pseudomorphic Si0.5Ge0.5 on Si(001), Ge atom (bonded to 2 Si at 2.38 to 2.40 Å and 2 Ge at 2.42 to 2.45 Å; 3.8 Å from the defect's centre; 2.1 Å into the Si0.5Ge0.5 from the interface) at a Ge vacancy (charge -1; spin moment 1 μB; 4.9 Å into the Si0.5Ge0.5 from the interface) in a stack by r2SCAN ΔSCF on HSE06 geometries (remark: atoms' shifts narrowly missed their lab check; one small model of the interface; the mean of any spin-split line) → Ge 2p core-level shift relative to the same atom in the defect-free structure -0.29 eV
diamond-cubic germanium in Fd-3m, #227, substitutional silver impurity, at the measured lattice, charge +1, atom: Ge with 4 Ge at 2.45 to 2.48 Å, 4.0 Å from the defect by r2SCAN ΔSCF (remark: such values missed their lab check; the ground state's spin is unsure; one k-point can split like atoms by about 0.3 eV) → Ge 2p BE shift vs. pristine crystal 0.08 eV, initial-state component of the germanium 2p XPS chemical shift, referenced to the defect-free host 0.14 eV, final-state contribution to the Ge 2p core-level shift relative to the perfect crystal -0.06 eV